- Co-doped (11-23)[1-100] symmetric tilt GB in hcp Ru, replacing ruthenium 1.7 Å from the grain-boundary plane, one solute atom for every 0.83 nm²: DFT (r2SCAN) (remark: this method missed its lab check) energy change on moving the solute from a substitutional site in bulk Ru to the segregation site -0.33 eV